First-principles data

We ran r²SCAN on intermetallic Tm3Pt4 (R-3) and found that its plasma frequency is 3.09 eV, its v_F,rms is 4.66 ×10⁵ m/s, its ρ_0 × λ is 26.0 ×10⁻¹⁶ Ω m², its minimum plasma frequency is 3.01 eV, its highest plasma frequency ω_p in any direction is 3.24 eV and its ρ_0λ along the best axis is 23.3 ×10⁻¹⁶ Ω m². We ran r²SCAN on SrCoIrGe2 (strontium cobalt iridium germanide) (I-4m2) and found that its plasma frequency is 3.34 eV, its v_F,rms is 5.29 ×10⁵ m/s, its ρ_0 × λ is 24.4 ×10⁻¹⁶ Ω m², its minimum plasma frequency is 2.91 eV, its highest plasma frequency ω_p in any direction is 4.05 eV and its ρ_0λ along the best axis is 18.8 ×10⁻¹⁶ Ω m².